At the OFR2 level, a Ca atom occupying a La lattice site in LaPdP [P6₃/mmc] (substitution level 1/8) (remark: doubtful) shows a density of states N(E) averaged over approximately E_F ± 0.4 eV of 0.212 states/eV per atom.
At the r²SCAN+SOC level, ScZnGe [P6₃/mmc] shows a density of states N(E) averaged over approximately E_F ± 0.4 eV of 0.210 states/eV per atom.
At the r²SCAN+D3(BJ)-ATM level, Cs₂MoBr₆ [Fm-3m] shows a density of states N(E) averaged over approximately E_F ± 0.4 eV of 0.430 states/eV per atom, a spin polarization near the Fermi level of 99.87 % and a highest spin magnetic moment among all atomic sites of 1.706 μ_B.
According to mBEEF, GeSiCSn [Cm] has a density of states N(E) averaged over approximately E_F ± 0.4 eV of 0.034 states/eV per atom.
At the DFT-r2SCAN level, a neutral Pd antisite on the Fe site (site 4 of 4) in Fe₁₅Pd [Pm-3m] (supercell size: 32 atoms) shows a density of states N(E) averaged over approximately E_F ± 0.4 eV of 0.603 states/eV per atom, a spin polarization near the Fermi level of -57.94 %, a M_tot per cell of 79.31 μ_B and a highest spin magnetic moment among all atomic sites of 2.870 μ_B.
According to MS0, BaSr₂InGaSn₂ [Imm2] has a density of states N(E) averaged over approximately E_F ± 0.4 eV of 0.340 states/eV per atom.
According to DFT-HSE06, MgScZr₂C [P4/mmm] has a density of states N(E) averaged over approximately E_F ± 0.4 eV of 0.411 states/eV per atom.
According to DFT-PBEsol, RuSn2 [I4/mcm] has a density of states N(E) averaged over approximately E_F ± 0.4 eV of 0.681 states/eV per atom.
At the SCAN level, a Cd atom occupying an Al lattice site in Ti₂TaAlC₂ [P-3m1] (doped with 25% cadmium) shows a density of states N(E) averaged over approximately E_F ± 0.4 eV of 0.358 states/eV per atom.
According to DFT-r2SCAN, a Cu atom occupying a Ru lattice site in Mo₃Ru [Pm-3n] (substitution level 1/8) has a density of states N(E) averaged over approximately E_F ± 0.4 eV of 0.992 states/eV per atom.
According to DFT-PBEsol, La₄AlSbSe₂ [P2/m] has a density of states N(E) averaged over approximately E_F ± 0.4 eV of 0.598 states/eV per atom.
At the DFT-r2SCAN level, Au substituting for Ag in Ti3AgCu4 [Pmm2] (1 in 4) shows a density of states N(E) averaged over approximately E_F ± 0.4 eV of 0.757 states/eV per atom.
At the DFT-r2SCAN level, TiCoNiAl5 [I4mm] shows a density of states N(E) averaged over approximately E_F ± 0.4 eV of 0.394 states/eV per atom and an enthalpy of mixing ΔH_mix from the I4/mmm end members TiNi₂Al₅ and TiCo₂Al₅ of 2.467 meV/atom.
According to DFT-PBEsol, a Ni atom occupying a Fe lattice site in Nb₂FeB₂ [P4/mbm] (substitution level 1/6) has a density of states N(E) averaged over approximately E_F ± 0.4 eV of 0.547 states/eV per atom, a spin polarization near the Fermi level of 30.85 %, a M_tot per cell of 8.641 μ_B and a highest spin magnetic moment among all atomic sites of 1.647 μ_B.
At the DFT-PBEsol level, a Re atom occupying a Mo lattice site (next to 8 Mo and 4 Ni) in Mo₆PtNi [P4/mmm] (substitution level 1/24) shows a density of states N(E) averaged over approximately E_F ± 0.4 eV of 0.841 states/eV per atom.
According to DFT-HSE06, Li on a lattice site in face-centered cubic Pd (substitution level 1/27) has a density of states N(E) averaged over approximately E_F ± 0.4 eV of 1.214 states/eV per atom.
According to DFT-r2SCAN, a Cd atom occupying an Ag lattice site (site 2 of 3) in Pt₃Ag₅ [P4/mmm] (substitution level 1/20) (remark: doubtful) has a density of states N(E) averaged over approximately E_F ± 0.4 eV of 0.690 states/eV per atom.
According to TPSS, the neutral Rh vacancy in Rh₂NiGa₃ [P4/mmm] (supercell size: 24 atoms) has a density of states N(E) averaged over approximately E_F ± 0.4 eV of 0.449 states/eV per atom.
At the WC level, K₂AuBr₄ [P4/mmm] shows a density of states N(E) averaged over approximately E_F ± 0.4 eV of 0.311 states/eV per atom.
According to v2-sregTM, a neutral O interstitial in Ca₃TaO₆ [R-3] (supercell size: 40 atoms) has a density of states N(E) averaged over approximately E_F ± 0.4 eV of 0.568 states/eV per atom.
According to DFT-HSE06, Co substituting for Rh in Sr2Rh2Ga3 [C2/m] (1 in 8) (remark: doubtful: the cells may differ in a second way, such as a distortion that only some of them made, so their differences needn't come from the stated change) has a density of states N(E) averaged over approximately E_F ± 0.4 eV of 0.332 states/eV per atom.
According to DFT-HSE06, a Zn atom occupying a Cu lattice site (site 1 of 3) in Sc₂Cu₄Ga₃Al [P-4m2] (substitution level 1/16) has a density of states N(E) averaged over approximately E_F ± 0.4 eV of 0.397 states/eV per atom.
At the DFT (LDA) level, Sr2Ti2As2OF2 [I4/mmm] shows a density of states N(E) averaged over approximately E_F ± 0.4 eV of 0.387 states/eV per atom.
At the HSEsol+SOC level, W2TiMoSe8 [Pmm2] (remark: doubtful: the average over energy may be far from the value at the Fermi level itself, and can even change the other way) shows a density of states N(E) averaged over approximately E_F ± 0.4 eV of 0.205 states/eV per atom.
At the r²SCAN+rVV10 level, Fe substituting for Mn (5-fold site) in Mn3N2 [P4/mmm] (1 in 24) shows a density of states N(E) averaged over approximately E_F ± 0.4 eV of 0.330 states/eV per atom, a spin polarization near the Fermi level of 8.18 %, a M_tot per cell of 0.551 μ_B and a highest spin magnetic moment among all atomic sites of 3.565 μ_B.
At the HISS level, a Fe atom occupying an Al lattice site (next to 4 Al and 8 Ni) in Ni₅Al₃ [Cmmm] (substitution level 1/12) shows a density of states N(E) averaged over approximately E_F ± 0.4 eV of 0.264 states/eV per atom, a spin polarization near the Fermi level of 8.51 %, a M_tot per cell of 4.593 μ_B and a highest spin magnetic moment among all atomic sites of 3.391 μ_B.
According to DFT-r2SCAN, In₇GeN₆As₂ [P1] (dopants close together) has a density of states N(E) averaged over approximately E_F ± 0.4 eV of 0.085 states/eV per atom.
At the HSE12+SOC level, LuHf₂In₅ [Cmmm] shows a density of states N(E) averaged over approximately E_F ± 0.4 eV of 0.455 states/eV per atom and an enthalpy of mixing ΔH_mix from the Cmmm end members Lu₃In₅ and Hf₃In₅ of 71.00 meV/atom.
At the HSE12 level, Zr3PtPd2Zn3 [P31m] shows a density of states N(E) averaged over approximately E_F ± 0.4 eV of 0.481 states/eV per atom.
According to OFR2, Pt₇In [Fm-3m] has a density of states N(E) averaged over approximately E_F ± 0.4 eV of 1.024 states/eV per atom.
At the DFT-PBEsol level, a neutral S antisite on the N site in Y₄CNS₂ [P-3m1] (supercell size: 32 atoms) shows a density of states N(E) averaged over approximately E_F ± 0.4 eV of 0.240 states/eV per atom.
According to DFT-r2SCAN, a neutral Cu interstitial in Au₈CuGe₂ [C2/m] (supercell size: 33 atoms) (remark: doubtful: the cells may differ in a second way, such as a distortion that only some of them made, so their differences needn't come from the stated change) has a density of states N(E) averaged over approximately E_F ± 0.4 eV of 0.294 states/eV per atom.